DFT results

Compound & Symmetry & Theory & Result \\
\hline
CrTaSe$_5$ & P2$_1$/m, #11 & r2SCAN+rVV10 & mean Bader charge on chromium atoms 1.24 e; mean Bader charge on tantalum atoms 1.81 e; mean Bader charge on selenium atoms -0.61 e \\
YNiPdGe$_2$ & I-4m2, #119 & r2SCAN & mean Bader charge on yttrium atoms 1.76 e; mean Bader charge on nickel atoms -0.26 e; mean Bader charge on palladium atoms -0.75 e; mean Bader charge on germanium atoms -0.38 e \\
SrIrZnSn$_2$ & P4/nmm, #129 & r2SCAN & mean Bader charge on strontium atoms 1.42 e; mean Bader charge on iridium atoms -1.47 e; mean Bader charge on zinc atoms -0.08 e; mean Bader charge on tin atoms 0.06 e \\
Cs$_3$AlSb$_2$ & Ibam, #72 & r2SCAN+rVV10 & mean Bader charge on cesium atoms 0.68 e; mean Bader charge on aluminum atoms 1.53 e; mean Bader charge on antimony atoms -1.79 e \\
RhPd2 & Immm & r2SCAN & mean Bader charge on rhodium atoms 0.12 e; mean Bader charge on palladium atoms -0.06 e \\
BaMnP$_2$Se$_8$ & P-3, #147 & r2SCAN+rVV10 & mean Bader charge on barium atoms 1.50 e; mean Bader charge on manganese atoms 1.14 e; mean Bader charge on phosphorus atoms 0.48 e; mean Bader charge on selenium atoms -0.45 e \\
Sr$_5$PdPt & P2$_1$/m, #11 & r2SCAN & mean Bader charge on strontium atoms 0.95 e; mean Bader charge on palladium atoms -2.29 e; mean Bader charge on platinum atoms -2.46 e \\
KYGa$_2$I$_6$ & R3, #146 & r2SCAN+rVV10 & mean Bader charge on potassium atoms 0.84 e; mean Bader charge on yttrium atoms 1.97 e; mean Bader charge on gallium atoms 0.56 e; mean Bader charge on iodine atoms -0.66 e \\
BaCaLa2Rh & P4/mmm & r2SCAN & mean Bader charge on barium atoms 0.56 e; mean Bader charge on calcium atoms 1.18 e; mean Bader charge on lanthanum atoms 0.38 e; mean Bader charge on rhodium atoms -2.50 e \\
trimolybdenum phosphide & I-42m, #121 & r2SCAN & mean Bader charge on molybdenum atoms 0.41 e; mean Bader charge on phosphorus atoms -1.22 e \\
Pd$_6$PtCu$_5$ & Cmmm, #65 & r2SCAN & mean Bader charge on palladium atoms -0.17 e; mean Bader charge on platinum atoms -0.33 e; mean Bader charge on copper atoms 0.28 e \\
C$_{42}$H$_{22}$N$_8$O$_2$ & C2, #5 & r2SCAN+rVV10 & mean Bader charge on carbon atoms 0.23 e; mean Bader charge on hydrogen atoms 0.12 e; mean Bader charge on oxygen atoms -1.22 e; mean Bader charge on nitrogen atoms -1.23 e \\